We ran GGA-PBEsol on Co2MoSi2V (Pmn21) and found that its E_f is -0.62 eV/atom. We ran vdW-DF-cx on a sheet of GeSe6Sn2 (C2/m) (3 ML) and found that its electron affinity (EA) is 5.61 eV. When a neutral Cu interstitial in VSe2 (P-3m1) (24-atom cell, Se-rich) is calculated with LDA (remark: doubtful: it includes the strain energy of another functional's geometry), the formation energy is 0.71 eV. When a neutral germanium vacancy (VGe) in Ge2O8SiSn (Immm) (36-atom simulation cell, with respect to the elemental phases) is calculated with PBE+D3 (remark: doubtful: it includes the strain energy of another functional's geometry), the formation energy is 10.21 eV.